DFT results

Q: What does r²SCAN give for Ba3CrO6 [R-3]?
A: The shear modulus of elasticity is 19 GPa and the Young's modulus (Y) is 52 GPa.